First-principles data

We ran r2SCAN+rVV10 on Al substituting for Si (AlSi) in yttrium cobalt silicide Y₃Co₇Si₂ (C2/m, no. 12) (1 out of 6) (remark: doubtful: it includes the strain energy of another functional's geometry) and found that its substitutional energy is 0.6 eV.

When Te substituting for P (TeP) in rock-salt plutonium monophosphide (1 out of 16) is calculated with LDA, the DOS within ~0.4 eV of E_F is 2.965 states/eV per atom, the spin polarization near E_F is 92.39 %, the total magnetization of the cell is 78.21 Bohr magnetons and the maximum local spin moment is 4.470 Bohr magnetons.

When PtAu11Zn4 (R3m) is calculated with r2SCAN, the lattice parameter a is 5.856 Å and the lattice parameter c is 26.83 Å.

When the (110) surface of Ta-Fe compound Ta₅Fe (P4/mmm, no. 123) (9.0-Å-thick slab) is calculated with AM05, the vacuum work function is 4.2 eV.

When the (101) surface of Hf5Co4Pd (P4/mmm) (9.2 Å film) is calculated with LDA (remark: doubtful: it includes the strain energy of another functional's geometry), the surface formation energy is 2.5 J/m2.

When a neutral V vacancy (site 4 of 5) in V11Fe (C2/m) (24-atom cell, Fe-rich) is calculated with HSE06 (remark: doubtful: it includes the strain energy of another functional's geometry), the E_form is 3.6 eV.

We ran PBEsol+D3(BJ) on Ca₃Na₆Ge₃Se₂Br₁₆ (P1, no. 1) (mid pair) (remark: doubtful: it includes the strain energy of another functional's geometry) and found that its binding energy E_b of the defect pair (negative for attraction) is -1.283 eV.

We ran r2SCAN on manganese aluminum (P4/mmm, no. 123) and found that its DOS within ~0.2 eV of E_F is 0.477 states/eV per atom, its mean Fermi velocity ⟨v_F⟩ is 5.040 10⁵ m/s, its spin polarization near E_F is -45.39 % and its maximum local spin moment is 2.633 Bohr magnetons. In experiments on MnAl (τ, P4/mmm), the ordered moment is 1.94 μB (for Mn).

We ran PBEsol on ZrNbTi6Si8 (P2/m) and found that its DOS within ~0.4 eV of E_F is 0.598 states/eV per atom.

When the (100) surface of palladium telluride PdTe₅ (P2/m, no. 10) (15.3-Å-thick slab) is calculated with r2SCAN+SOC (remark: doubtful: it includes the strain energy of another functional's geometry), the surface formation energy is 0.3 J/m2.

We ran EAM (force field) on Co2Pt (C2/m) and found that its average volume per atom is 12 Å³/atom.

When Mg₄Ba₄AsP₃O₂ (Amm2, no. 38) is calculated with PBEsol, the average volume per atom is 22 Å³/atom.

We ran r2SCAN on the (110) surface of lead cadmium tin telluride Pb₂CdSnTe₄ (P4mm, no. 99) (15.8-Å-thick slab) and found that its DOS within ~0.2 eV of E_F is 0.040 states/eV per atom.

When the (101̄1) surface of molybdenum nitride Mo₃N₂ (R3̄m, no. 166) (9.8-Å-thick slab) is calculated with HSE12s, the calculated electronic band gap is 0.0 eV.

When a neutral Zr-on-Al antisite in Zr2Pd4ZnAl (P-3m1) (72-atom cell, from the pure elements) is calculated with r2SCAN (remark: doubtful), the E_form is 1.4 eV.

We ran r2SCAN on the (100) surface of Fe-Pt-Pd-Ni compound FePtPdNi (I4̄m2, no. 119) (3.8-Å-thick slab) and found that its vacuum work function is 4.9 eV.

When a sheet of SrGe2I6 is calculated with HSE12s, the CBM depth below vacuum is 3.5 eV.

We ran LDA on a (010) film of Mn-Ir compound MnIr₅ (ca. 11 Å thick, outermost iridium exchanged for platinum) and found that its magnetic moment per atom is 0.5 μB/atom.

When a neutral missing Si atom (VSi) (site 3 of 4) in titanium nickel silicide TiNi₃Si₄ (Pm, no. 6) (calculated in a cell of 32 atoms) is calculated with r2SCAN, the average outward breathing displacement of the defect's nearest neighbours is 0.078 Å and the maximum host-atom displacement is 0.397 Å.

When Bi₂Sr₂O₂S₃ (C2/m, no. 12) is calculated with r2SCAN, the lattice parameter a is 13.14 Å, the cell length b is 3.982 Å and the lattice parameter c is 9.512 Å.

We ran LDA on the Ga₂BAs₃(100) surface (I4̄m2, no. 119) (9.4-Å-thick slab) (remark: doubtful) and found that its vacuum work function is 4.8 eV.

We ran r2SCAN on the manganese chromium iron oxide Mn₂Cr₃FeO₈ (R3̄m, no. 166) and found that its calculated widest gap in the density of states around E_F is 0.791 eV and its calculated HOMO-LUMO energy gap ΔE_HL is 0.791 eV.

When Sn₂CaGe₂O₉ (C2, no. 5) is calculated with PBEsol+D3(BJ) (remark: doubtful: it includes the strain energy of another functional's geometry), the formation enthalpy is -1.8 eV/atom.

When Rb₆TeSe₅ (P31m, no. 157) is calculated with vdW-DF2, the average volume per atom is 43 Å³/atom.